## amorphous InGaZnO_x (In/Ga/Zn molar ratio 1/2/1), O atom (bonded to 1 In and 2 Ga; 2.53 Å from the defect) at interstitial H (charge -1; as H on metal; nearest metals Ga at 1.5 Å, Ga at 2.7 Å, In at 2.8 Å, Ga at 3.0 Å and Ga at 3.0 Å)
HSE06 on r²SCAN geometries results
remark: such values missed their lab check; a learned potential made the glass; usually not the lowest form at this charge; includes a lasting rearrangement of the glass
electric quadrupole coupling constant C_Q of the O-17 nucleus: 6.82 MHz

## Zr on S's site in free-standing monolayer 1T-ZrS2
HSE06 results
remark: the same atoms are lower as another defect; the spin is unsure; such sites, shapes and spins missed their lab check
total spin moment, charge state +2: 2 Bohr magnetons
total spin moment, charge state 0: 0.0 Bohr magnetons

## Al-on-Ni substitutional defect at a CsCl-type NiAl Σ5 (310)[001] symmetric tilt CSL boundary, areal solute density 3.86 atoms/nm²
r²SCAN + Landauer transport results
remark: this method missed its lab check on pure metals' clean boundaries; the solute changed the boundary's structure; may not be converged
solute contribution to the specific grain boundary resistance: 0.262 fΩ m²
Sharvin-corrected specific resistance: 0.837 fΩ m²
mean probability of electron backscattering at the interface: 45.6 %
Landauer G/A: 0.5447 ×10¹⁵ S/m²

## single V atom on freestanding pristine monolayer 1T-PtS₂, as adsorbed, periodic sheet model with 48 atoms
r²SCAN+rVV10 results
HOMO energy relative to the vacuum level on the atom's side: -5.92 eV
bottom empty electronic level, measured from the vacuum level on the side where the atom sits: -5.30 eV

## first TS of the aqueous In(OH)₂(H₂O)-SbH₂ + HBr reaction (In-Sb bond breaking, cluster model of InSb), 3 further explicit waters, etchant at 1 mol/L, its parts already together, direct path with no adduct; at this point: H transfer
B3LYP-D4/C-PCM results
r(In–Sb_leaving): 2.760 angstrom
imaginary-mode frequency νi (magnitude): 534 cm^-1

## C₂H₂ on the (111) surface of rhodium precovered with 6.0 CO species per nm², 1.01 nm² of surface per periodic cell
rev-vdW-DF2 results
adsorbate net charge from Bader charge analysis: -0.13 e
adsorption-induced work function change: -0.32 eV
highest-frequency harmonic mode of the adsorbate: 3044 cm^-1

## reaction TiCl₄(CO)(g) + e⁻ → TiCl₃(CO)⁺(g) + Cl(g) + 2e⁻
ωB97M-V//ωB97X-D3(BJ) results
remark: not checked against measurements
minimum energy thermochemically required for the reaction at 0 K: 11.44 eV

## the reaction Ta(N(CH3)2)(NH)* + H* → Ta(NH)* + HN(CH3)2* on N-terminated ε-TaN(10-11)
harmonic transition-state theory on RPBE//rev-vdW-DF2 results
remark: the saddle is only one stage's, and another may be higher; DFT didn't follow the whole path
log₁₀(k1/s⁻¹), forward step, per site with θ = 1 for each adsorbed reactant, T = 200 °C: -7.7
log₁₀(k1/s⁻¹), forward step, per site with θ = 1 for each adsorbed reactant, T = 300 °C: -3.9
log₁₀(k1/s⁻¹), forward step, per site with θ = 1 for each adsorbed reactant, T = 400 °C: -1.3
log10 of the reverse rate coefficient in s⁻¹ per surface site at 300 °C, for unit coverages of the reacting species: 3.9

## gas-phase ion-pair formation e⁻ + Si(vinyl)F3 → SiF3⁻ + C2H3⁺ + e⁻
r²SCAN-D4//ωB97X-D3(BJ) results
remark: not checked against measurements
minimum energy thermochemically required for the reaction at 0 K: 10.89 eV

## single Ga impurity atom in a bond-switched amorphous SiO₂ network at ordinary density, EF at midgap
PBEsol on r²SCAN geometries results
remark: not checked against measurements; the glass is a bond-switching model
most stable charge state: 1 e

## the gas-phase dissociation V(vinyl)Cl3 → V(vinyl)Cl2 + Cl
B2GP-PLYP-D3(BJ)//ωB97X-D3(BJ) results
remark: not checked against measurements
bond dissociation energy D_0: 3.44 eV

## 4H-silicon carbide (space group P6₃mc), substitutional indium impurity at the carbon site, 4H, hex. C site, net charge -1, 1E+20 defects/cc, excl. free-carrier scattering
PBEsol (partly with r²SCAN force constants) + T-matrix and Boltzmann transport results
remark: the same calculation in r2SCAN missed its lab check on dopants that give free carriers; the defect's scattering is probably a little low; from a small supercell, whose images affect the defect strongly
average defect scattering rate of 2 THz phonons from the force-constant difference alone: 0.29 ns⁻¹
average defect scattering rate of 3 THz phonons from the force-constant difference alone: 1.6 ns⁻¹
average defect scattering rate of 4 THz phonons from the force-constant difference alone: 6.0 ns⁻¹
average defect scattering rate of 6 THz phonons from the force-constant difference alone: 170 ns⁻¹
average defect scattering rate of 8 THz phonons from the force-constant difference alone: 180 ns⁻¹
average defect scattering rate of 12 THz phonons from the force-constant difference alone: 130 ns⁻¹

## polar orthorhombic (Pca21) Hf₀.₅Zr₀.₅O₂ with Gd on 6.25% of the cation sites and compensating vacancies on 1.56% of the O sites, εxx = εyy = +3% referred to the polar phase's (001) plane, this phase's own lowest-energy orientation, one SQS realization, Hf₁₅Zr₁₅Gd₂O₆₃
r²SCAN+rVV10 results
effective coordination number around Gd: 6.3
average bond distance of Gd to its bonded neighbors: 2.313 angstrom
effective coordination number around Hf: 6.5
average bond distance of Hf to its bonded neighbors: 2.139 angstrom
effective coordination number around Zr: 6.3
average bond distance of Zr to its bonded neighbors: 2.147 angstrom

## surface reaction CH₃CH₂I_ads → C₂H₅_ads + I_ads on single-crystal Ni(111)
harmonic transition-state theory on optB88-vdW//rev-vdW-DF2 results
remark: the same calculation in rev-vdW-DF2 missed its lab check on barriers; only an estimate, as no saddle converged
base-10 logarithm of the forward reaction rate constant in s⁻¹ at 200 °C: 7.6
base-10 logarithm of the forward reaction rate constant in s⁻¹ at 300 °C: 8.5
base-10 logarithm of the forward reaction rate constant in s⁻¹ at 400 °C: 9.1
log10 of the reverse rate coefficient in s⁻¹ per surface site at 300 °C, for unit coverages of the reacting species: -0.6
log10 of the reactive uptake coefficient per gas-surface collision at T = 300 °C: 0.0

## tetragonal ZrO₂:Lu,Nb (P42/nmc, 6.25% Lu and 6.25% Nb relative to all cations), relaxed lattice parameters and positions (zero stress), one Zr₂₈Lu₂Nb₂O₆₄ SQS, no configurational averaging
r²SCAN+rVV10 results
mean BEC of Lu: 3.99 e
mean BEC of Zr: 5.46 e
mean BEC of Nb: 6.13 e
mean BEC of O: -2.71 e

## gaseous Pd(OH)⁻, singlet, anion of: hydroxopalladium
ωB97X-D3(BJ) results
R_Pd–O: 2.023 angstrom

## Si0.5Ge0.5(100), with OH on each dimer's Si and H on its Ge, on alternate sides of the row, etch step (*Ge)(*GeH)(*Si)Si(OH) + H2O(g) + H2O(g) → (*GeH)(*Si)Si(OH)2 + *GeH + H2O(g) (H2O breaking the Si-Ge back bond, with a second H2O as the proton's relay), at the Si that starts bonded to O at 1.66, Si at 2.36, Ge at 2.39 and Ge at 2.47 Å, whose 2.39 Å bond breaks, 1.22 nm² cell
r²SCAN+rVV10 results
remark: one random arrangement of the alloy
r(Si–O) (newly formed bond, product): 1.65 angstrom
r(Ge–H) (newly formed bond, product): 1.53 angstrom

## amorphous InGaZnO_x (In/Ga/Zn molar ratio 1/1/4), O atom (neighbours Ga at 1.85 Å (which has 4 O), Ga at 1.88 Å (3 O), Zn at 2.01 Å (5 O); 2.78 Å from the defect) at an O vacancy (charge 0; the missing O was bonded to 1 In, 1 Ga and 1 Zn; nearest metals Ga at 1.4 Å, In at 1.8 Å, Zn at 2.5 Å, In at 3.5 Å and In at 3.5 Å), 1 eV line broadening, absolute energy scale set by the measured peak of ZnO
r²SCAN with a full core hole results
remark: such values missed their lab check; a learned potential made the glass
O K-edge absorption threshold (taken at a cross-section of 0.25 Mb): 531.94 eV
center of mass of the O K-edge XAS spectrum between 528 and 548 eV: 538.71 eV
energy position of peak 1 of 3 in the O K-edge X-ray absorption near-edge structure: 535.4 eV
E_peak (O K-edge XAS, 2nd of 3 peaks): 537.1 eV
energy of the 3rd of 3 peaks in the O K-edge XAS spectrum: 545.6 eV

## α-cristobalite SiO₂ (101) with silanol number αOH = 4.9 nm⁻² (single silanols), Cl atom (bonded to In; accepting an H bond from O; one of 3 alike) of intact adsorbed InCl3, adsorbate coverage of 0.61 per nm²
r²SCAN+rVV10 results
chlorine–indium bond length: 2.35 angstrom
H···A hydrogen-bond length (accepted from O): 2.25 angstrom
Δz above the uppermost heavy atom of the adsorbate-free surface: 2.3 angstrom

## HfSiO₄ (hafnium silicate) (space group I4₁/amd), oxygen divacancy, charge +1, spin 1/2, about C2v symmetry, nucleus: O with 1 Si at 1.65 Å and 2 Hf at 2.10 to 2.25 Å, 3.81 Å from the atom with the most spin, mean of 2 alike
PBEsol on HSE06 geometries results
¹⁷O hyperfine coupling (Axx + Ayy + Azz)/3: -2.70 MHz
anisotropic part b of the ¹⁷O hyperfine interaction (A∥ = a_iso + 2b): -1.44 MHz
Voronoi spin population of the atom: 0.033 electrons

## the aqueous cleavage of the Si-N bond of Si(OH)3-NHBH2 (a cluster model of SiBN) by HF2⁻, 3 further explicit waters, etchant at 1 mol/L, associative path
LC-ωPBE-D3(BJ)/SMD//B3LYP-D4 results
remark: this method missed its lab check
complexation free energy at 25 °C (reactant complex minus separated reactants): 12.6 kJ/mol
ΔG of TS1 for Si-F bond formation at 25 °C with respect to the separate reactants: 66.1 kJ/mol
Gibbs free energy of the first intermediate (adduct) relative to the separated reactants at 25 °C: 35.8 kJ/mol
second-intermediate free energy referenced to the free reactants (adduct, 25 °C): 69.1 kJ/mol
relative Gibbs energy of TS3 (Si-N scission, 25 °C, separated reactants = 0): 74.4 kJ/mol
free energy of the product complex with respect to the isolated reactants at 25 °C: -36.1 kJ/mol

## Si (silicon), complex formed by substitutional gallium and iron in an interstitial position, net charge +1, S = 2 spin state, roughly Cs-symmetric
DD-PBE0 on HSE06 geometries results
net spin magnetization summed over all Fe sites: 2.79 electrons
net spin magnetization summed over all Ga sites: 0.09 electrons
net spin magnetization summed over all Si sites: 1.12 electrons

## Al₂Y (space group Fd3̄m), paired Al and Y vacancies
r2SCAN results
remark: not checked against measurements
association energy (Al vacancy and Y vacancy, > 0 is attractive): 0.29 eV

## GaAs (gallium arsenide), substitutional bromine impurity at the arsenic site, defect charge +2, conc. 1E20 cm-3, temp. 300 K, relaxation-time approx., w/o free-carrier scattering
HSE06 (partly with r²SCAN force constants) + T-matrix and Boltzmann transport results
remark: the same calculation in r2SCAN missed its lab check on dopants that give free carriers; the defect's scattering is probably a little low
frequency at which the cumulative κL reaches 50% of its total: 1.4 THz
phonon mean free path at 50% cumulative thermal conductivity: 260 nm